First-principles data

HSE06 gives ZnSiAs2 (zinc silicon arsenide) (R3m) (under biaxial strain of -1% in the (11-20) plane) a near-Fermi-level density of states (DOS, window half-width ≈ 0.2 eV) of 0.040 states/eV per atom, a strain energy of 1.730 meV/atom and a direction-averaged in-plane stress σip (positive for tension) of -1.280 GPa. r²SCAN+rVV10 predicts that PbIn2S2Te2 (R3m) has a calculated bandgap of 0.0 eV. HSE06+D3(BJ) predicts that HfMo3S6Te2 (P3m1) has an E_f of -1.0 eV per atom. PBEsol gives InGa5Al2Sb8 (R3m) a cell volume per atom of 29 Å^3/atom. LDA predicts that Mg2ZrO4 (C2/m) has a hole eff. mass (directional harmonic avg.) of 0.913 m0, a shear modulus (VRH average) of 61.54 GPa, a Young's modulus (Voigt–Reuss–Hill average) of 161.7 GPa, a νH of 0.314 and a longitudinal acoustic velocity (polycrystalline average) of 7.636 km s⁻¹. HSE06 predicts that BaAuZn2 (R-3m) has an elastic tensor component C13 of 18.08 GPa, an elastic tensor component C33 of 62.91 GPa, an elastic tensor component C44 of 6.13 GPa, a νH of 0.353, a longitudinal acoustic velocity (polycrystalline average) of 2.949 km s⁻¹ and a polycrystalline transverse sound velocity of 1.406 km s⁻¹. PBEsol gives MoRu2Ni2 (I4mm) a cell volume per atom of 13 Å^3/atom. DD-RSH-CAM gives Na2CaO2 (P-3m1) a calculated minimum direct band gap of 5.963 eV.